formula	theory	remark	largest local spin magnetic moment μ_spin [μB]
scacchite (manganous chloride)	HSE06	not the ground state	4.574